Calculated properties

We ran GGA-PBE on MnCoB8 [P2/m] and found that its unit cell dimension a is 4.612 angstrom, its cell parameter along the b axis is 2.949 angstrom, its unit-cell edge length c is 5.318 angstrom, its density is 4.601 g/cm^3, its mean nearest-neighbour (NN) spacing is 1.778 angstrom and its lattice parameter β (conventional cell) is 90.37 degrees.

When an ultrathin sheet of SnBiSbTe<sub>4</sub> is calculated with GGA-PBE, the unit cell dimension a is 4.411 angstrom, the mean nearest-neighbour (NN) spacing is 3.106 angstrom and the vertical distance between the top and bottom atoms is 11.23 angstrom.

We ran GGA-PBE on Nd<sub>6</sub>Co<sub>6</sub>As<sub>17</sub> [I-43m] and found that its unit cell dimension a is 10.56 angstrom.

We ran GGA-PBE on InGa<sub>3</sub>Al<sub>2</sub>N<sub>6</sub> [Cm] and found that its unit cell dimension a is 11.97 angstrom, its cell parameter along the b axis is 3.239 angstrom, its unit-cell edge length c is 7.714 angstrom, its density is 5.313 g/cm^3, its mean nearest-neighbour (NN) spacing is 1.941 angstrom and its lattice parameter β (conventional cell) is 105.1 degrees.

We ran GGA-PBEsol on HgZnSSe [P3m1] and found that its unit cell dimension a is 4.044 angstrom, its unit-cell edge length c is 13.49 angstrom, its density is 6.552 g/cm^3, its mean nearest-neighbour (NN) spacing is 2.447 angstrom, its distance from mercury to the closest atom in its first coordination shell is 2.511 angstrom and its longest center-to-vertex distance in the Hg coordination polyhedron is 2.622 angstrom.

We ran GGA-PBE on HfNiSi2 [Pmma] (at 6 GPa) and found that its unit cell dimension a is 7.131 angstrom, its cell parameter along the b axis is 3.528 angstrom, its unit-cell edge length c is 4.649 angstrom, its density is 8.328 g/cm^3, its mean nearest-neighbour (NN) spacing is 2.431 angstrom and its distance from silicon to the closest atom in its first coordination shell is 2.306 angstrom.

We ran GGA-PBEsol on ordered Mg<sub>0.5</sub>Zn<sub>0.5</sub>O [P3m1] and found that its unit cell dimension a is 3.267 angstrom, its unit-cell edge length c is 5.129 angstrom, its density is 4.261 g/cm^3 and its mean nearest-neighbour (NN) spacing is 1.973 angstrom.

When B1 caesium chloride is calculated with GGA-PBEsol, the unit cell dimension a is 6.889 angstrom, the density is 3.420 g/cm^3, the mean nearest-neighbour (NN) spacing is 3.445 angstrom, the distance from cesium to the closest atom in its first coordination shell is 3.445 angstrom and the longest center-to-vertex distance in the Cs coordination polyhedron is 3.445 angstrom. When it is measured, a = 7.1 Å (β (B1), above 730 K) and the density is 3.23 g/cm³ (halite type, high-temperature phase).

We ran r²SCAN on Cu<sub>2</sub>In<sub>3</sub> [C2/m] (7.5 GPa) and found that its unit cell dimension a is 5.443 angstrom, its cell parameter along the b axis is 3.110 angstrom, its unit-cell edge length c is 10.62 angstrom, its density is 8.836 g/cm^3, its mean nearest-neighbour (NN) spacing is 2.673 angstrom and its distance from indium to the closest atom in its first coordination shell is 2.670 angstrom.

When NdCo2Pb2 [P4/nmm] is calculated with GGA-PBE, the unit cell dimension a is 4.631 angstrom and the unit-cell edge length c is 10.03 angstrom.

When HfSiC2 [P3m1] is calculated with GGA-PBEsol, the unit cell dimension a is 3.307 angstrom, the unit-cell edge length c is 21.90 angstrom, the density is 7.386 g/cm^3 and the mean nearest-neighbour (NN) spacing is 1.971 angstrom.

We ran r²SCAN on K<sub>3</sub>TaO<sub>8</sub> [I-42m] ((001) plane strained biaxially by -0.8%) and found that its unit cell dimension a is 6.757 angstrom, its unit-cell edge length c is 7.806 angstrom, its density is 3.972 g/cm^3, its mean nearest-neighbour (NN) spacing is 1.841 angstrom, its distance from tantalum to the closest atom in its first coordination shell is 2.005 angstrom and its longest center-to-vertex distance in the Ta coordination polyhedron is 2.058 angstrom. Experiment gives unstrained K3TaO8 (K3CrO8 type, I-42m) a = 6.79, c = 7.9 Å.

We ran GGA-PBE on an ultrathin sheet of BiSbSTe<sub>2</sub> and found that its unit cell dimension a is 4.226 angstrom, its cell parameter along the b axis is 7.338 angstrom, its mean nearest-neighbour (NN) spacing is 2.974 angstrom, its vertical distance between the top and bottom atoms is 7.026 angstrom, its distance from bismuth to the closest atom in its first coordination shell is 2.983 angstrom and its longest center-to-vertex distance in the Bi coordination polyhedron is 3.067 angstrom.

We ran GGA-PBEsol on ordered Hf<sub>0.25</sub>Zr<sub>0.75</sub>O<sub>2</sub> [P-4m2] ((001) plane strained biaxially by -1.5%) and found that its unit cell dimension a is 3.526 angstrom, its unit-cell edge length c is 10.41 angstrom, its density is 7.443 g/cm^3, its mean nearest-neighbour (NN) spacing is 2.057 angstrom, its distance from oxygen to the closest atom in its first coordination shell is 2.053 angstrom and its longest center-to-vertex distance in the O coordination polyhedron is 2.060 angstrom.

When In2Ga2SSe3 [P3m1] (-2% biaxial strain in the (0001) plane) is calculated with PBE+D3(BJ), the unit cell dimension a is 3.777 angstrom, the unit-cell edge length c is 16.42 angstrom, the density is 5.223 g/cm^3, the mean nearest-neighbour (NN) spacing is 2.520 angstrom, the distance from sulfur to the closest atom in its first coordination shell is 2.406 angstrom and the longest center-to-vertex distance in the S coordination polyhedron is 2.406 angstrom.

We ran GGA-PBE on Ta2NbN3 [P-6m2] (+0.8% uniaxial strain along [1-100]) and found that its unit cell dimension a is 2.971 angstrom, its unit-cell edge length c is 8.675 angstrom, its density is 12.51 g/cm^3, its mean nearest-neighbour (NN) spacing is 2.234 angstrom, its distance from nitrogen to the closest atom in its first coordination shell is 2.231 angstrom and its longest center-to-vertex distance in the N coordination polyhedron is 2.249 angstrom.